Computed values

crystal; symmetry; system; measured; theory; remark; enthalpy of formation [eV/atom]
W3Ni; Pm-3n; -; -; DFT-LDA; doubtful: it includes the strain energy of another functional's geometry; 0.1
Sc4Ag2AuAl; R-3m; -; -; DFT-LDA; -; -0.5
eta-AuSn4; Ccce; input structure: Ccce (No. 68); AuSn4 (η, Aea2): formation enthalpy = -38.7 kJ/mol (273 K); TM; -; -0.2
Li2HgSiS3Se; Cm; -; -; DFT (PBEsol); -; -0.8
La2SiBr2; R-3m; -; -; r2SCAN+D3(BJ); -; -1.8
Hf3NiO; Cmcm; -; -; DFT (PBEsol); -; -1.3
BaAl2TiO6; R-3; R-3 ordering, 33% unlike pairs; -; MACE-MPA-0 (machine-learned potential); -; -3.1
NiPd2Sn4; Cm; -; -; HSE06 hybrid DFT; doubtful: it includes the strain energy of another functional's geometry; -0.5